Computed values

1. the reaction AlCpI2* → AlI2* + (Cp)* on Al/Co-terminated CoAl(110): harmonic transition-state theory on r2SCAN+rVV10//rev-vdW-DF2 (remark: the same calculation in rev-vdW-DF2 missed its lab check on barriers; a bond is so stretched that an adsorbate may be little more than its pieces; the energy of spin polarization is rev-vdW-DF2's; the barrier may be far too high, as the path may not begin at the reactant's lowest pose; only an estimate, as no saddle converged; the slab's lower magnetic state isn't used) log10 of the backward rate constant in s⁻¹ (300 °C, per site at unit coverages) 8.9
2. dissociation step *CH₃OH → *CH₃ + *OH on F/Mo(110) with 10.7 F atoms per nm² already on the surface, surface cell area 1.12 nm²: harmonic transition-state theory on RPBE//rev-vdW-DF2 (remark: the layer has a lower arrangement that the search missed; counts from the reactant's rearranged layer; the top may be too high, as its layer is in a higher form than the reactant's) log10 of the backward rate constant in s⁻¹ (300 °C, per site at unit coverages) -8.0
3. reaction Al(dmap)I* → Al(dmap)* + I* on Al-terminated θ-CuAl2(001), dmap: 1-dimethylamino-2-propoxide: harmonic transition-state theory on rev-vdW-DF2 (remark: this method missed its lab check on barriers; a lower minimum than the products' lies just after the saddle) log10 of the backward rate constant in s⁻¹ (300 °C, per site at unit coverages) 12.1
4. reaction Ru(CH3C(O)CHC(CH2)O)(acac)(CO)2* → Ru(acac)(CO)2* + CH3C(O)CHC(CH2)O* on Ru(0001) precovered with 15.7 Si per nm², 1.59 nm² cell, acac: acetylacetonate: harmonic transition-state theory on r2SCAN+rVV10//rev-vdW-DF2 (remark: the same calculation in rev-vdW-DF2 missed its lab check on clean surfaces' barriers; the search may have missed a lower arrangement of the layer; the barrier may be far too high, as the top wasn't joined to the reactant; no saddle, as the path falls straight to the products; further bonds break past the saddle) log10 of the backward rate constant in s⁻¹ (300 °C, per site at unit coverages) -10.2
5. the reaction CH2NH2* → CH2* + NH2* on Si-terminated tetragonal WSi2(112): harmonic transition-state theory on rev-vdW-DF2 (remark: this method missed its lab check on barriers; the surface itself rearranges) log10 of the backward rate constant in s⁻¹ (300 °C, per site at unit coverages) -3.7
6. dissociation of SiI₃N(C(CH₃)(NCH(CH₃)₂))(CH(CH₃)₂)* into iPr-amd* and SiI₃* on Si-terminated CoSi₂(111), iPr-amd: N,N'-diisopropylacetamidinate: harmonic transition-state theory on optB88-vdW//rev-vdW-DF2 (remark: the same calculation in rev-vdW-DF2 missed its lab check on barriers) log10 of the backward rate constant in s⁻¹ (300 °C, per site at unit coverages) -18.6, log10 of the reaction probability per collision from the gas (300 °C) -18.6
7. *Ir(CH₂CHCH₂)₃ → *Ir(CH₂CHCH₂)₂(CH₂CHCH) + *H over Ir(111): harmonic transition-state theory on RPBE//rev-vdW-DF2 (remark: the barrier may be too low, as DFT didn't follow the whole path; no saddle, as the path falls straight to the products) log10 of the backward rate constant in s⁻¹ (300 °C, per site at unit coverages) -8.0, log10 of the reaction probability per collision from the gas (300 °C) -15.0
8. elementary step SiH₃Br* + * → SiH₃* + Br* on TaSi₂(101̄2) with Si termination: harmonic transition-state theory on RPBE//rev-vdW-DF2 (remark: it probably has a faster way to split) log10 of the backward rate constant in s⁻¹ (300 °C, per site at unit coverages) 0.9, log10 of the reaction probability per collision from the gas (300 °C) -9.9